Ba2CrNbS5O [I4mm, no. 107]
functional: r²SCAN
remark: not the ground state; doubtful: the cell and its end members may not have kept one structure
ΔH_mix relative to Ba2CrNbO6 (Fm-3m) and Ba2CrNbS6 (Fm-3m): 38.88 meV atom⁻¹